Simulation summary

HSE predicts that the (100) surface of Pt2ZnGa2 (space group P4/mbm) (slab thickness = 10.4 Å) (remark: doubtful: it includes the strain energy of another functional's geometry) has a surface energy of 1.61 J/m2.